Compound; Space group; Theory; Result
orthorhombic Ca₃Ti₂O₇; Cmc2₁; at 0 K, r2SCAN+rVV10; "largest clamped electro-optic coefficient 24.27 pm/V; maximum clamped electro-optic figure of merit n³r 266.9 pm/V; maximum clamped n³r/ε (ε along the applied field) 3.42 pm/V"
CaMgGeO₄ olivine; -; hybrid DFT (HSE06); net magnetization 0.00 Bohr magnetons per atom
orthorhombic strontium chlorite; Ccce; derived from perturbation theory for the dielectric response (r2SCAN); in-plane birefringence Δn 0.007
BaAg2O2; P-3m1; r2SCAN+rVV10; computed energy band gap 0.00 eV